Simulation summary

tetragonal HgZnS2 in I-42d, #122 was studied in MS-B86bl (remark: doubtful: it includes the strain energy of another functional's geometry), where its energy of formation equals -0.38 eV per atom. Within PET-MAD-S 1.6 (machine-learned potential), monoclinic Sc5Ru in C2/m, #12 is found to have a bulk modulus of 64 GPa. BeZnS2 in Pmc21 was studied in PET-OMat-S+D3(BJ) (machine-learned potential), where its lowest optical phonon at the zone centre (negative if imaginary) equals 76.75 cm⁻¹. trigonal NbZr5C6 in P-3m1, #164 was studied in r2SCAN meta-GGA, where its energy of formation equals -1.01 eV per atom. Within DFT-LDA, Mg2BrI3 in Pm (remark: without LO-TO splitting) is found to have a top optical phonon of 278 cm⁻¹. trigonal TaTiC in P31m, #157 was studied in r2SCAN+SOC, where its density of states within about 0.2 eV of the Fermi level equals 0.656 states/eV per atom. cubic LiCu2Si in Fm-3m, #225 (pressure: 15 GPa) was studied in DFT (PBEsol), where its density of states within about 0.2 eV of the Fermi level equals 0.203 states/eV per atom, its mean Fermi velocity equals 11.19 10⁵ m/s, its shear modulus (Hill average) equals 83.27 GPa, its Young's modulus (Hill average) equals 217.1 GPa, its elastic constant C11 equals 232.4 GPa and its elastic constant C12 equals 160.2 GPa. monoclinic SrZnWO5 in C2/c, #15 was studied in PET-OMat-S (machine-learned potential), where its volume equals 14.3 Å³ per atom. Within DFT (PBEsol), tetragonal MgMoIr2 in P4/mmm, #123 is found to have a bulk modulus of 207 GPa. Within DFT (PBEsol), cubic LiYRhSb in F-43m, #216 is found to have a computed band gap of 0.83 eV. ilmenite-type ZnSiO3 was studied in DD-RSH-CAM, where its computed band gap equals 7.87 eV. O1-NiO2 (+1.5% [1-100] uniaxial strain) was studied in r2SCAN+D3(BJ), where its lowest optical phonon at the zone centre (negative if imaginary) equals 522.5 cm⁻¹, its mean lattice thermal conductivity at 300 K equals 235.4 W/(m K), its lattice thermal conductivity across the c axis at 300 K equals 351.0 W/(m K), its lattice thermal conductivity along the c axis at 300 K equals 4.132 W/(m K) and its mean lattice thermal conductivity at 300 K with a single isotope of each element equals 283.5 W/(m K). NbWMoS6 in Cm was studied in HLE17, where its density of states within about 0.4 eV of the Fermi level equals 0.352 states/eV per atom. Within SCAN, tetragonal FePtSi2 in P4/mmm, #123 (remark: doubtful: it includes the strain energy of another functional's geometry) is found to have an energy of formation of -0.34 eV per atom. orthorhombic PtCuAl in Ama2, #40 was studied in DFT (PBEsol), where its volume equals 13.4 Å³ per atom. Within r2SCAN meta-GGA, tetragonal CsNaPdH2 in I4mm, #107 ((001) in-plane biaxial strain of +0.75%) (remark: doubtful) is found to have a mean electronic relative permittivity of 6.426 and a long-wavelength refractive index (mean over directions) of 2.535. Within TASK, K2MgBrClI2 in Immm is found to have a mean electron mass of 0.56 electron masses. Within HSE06 hybrid DFT, Cs2KCuF6 double perovskite (ε_biax = -2.4% in the (111) plane, all other strains zero) is found to have a lowest optical phonon at the zone centre (negative if imaginary) of 68.22 cm⁻¹. orthorhombic CsHO in Cmc2_1, #36 ((001) in-plane biaxial strain of +1.5%) was studied in DD-r2SCANH, where its computed band gap equals 7.40 eV. tetragonal Ir5Pt3 in P4/mmm, #123 (pressure: 5 GPa) was studied in HSE06 hybrid DFT, where its volume equals 14.2 Å³ per atom. orthorhombic CsRbLi4BiSb in Pmm2, #25 was studied in MN15, where its computed band gap equals 1.82 eV. RbK2LaCl6 in R3 was studied in HSE06+BSE (remark: doubtful), where its binding energy of the lowest direct exciton equals 2.358 eV, its energy of the lowest bright exciton equals 5.140 eV and its refractive index at 589 nm with excitons equals 1.688. Within mBJ, trigonal MgZn2Se3 in P31m, #157 (fixed MgZn2S3 cell) is found to have a computed band gap of 3.56 eV. orthorhombic Mg2CdZnTeSe3 in Pmm2, #25 was studied in DFT (PBEsol), where its shear modulus (Hill average) equals 16.49 GPa, its Young's modulus (Hill average) equals 44.48 GPa, its highest zone-centre vibration of the computed cell equals 289.2 cm⁻¹, its energy of mixing from Mg2CdZnTe4 and Mg2CdZnSe4 in the Pmm2 structure equals 6.496 meV/atom, its Poisson's ratio (Hill average) equals 0.348 and its longitudinal speed of sound in a polycrystal equals 3.963 km/s.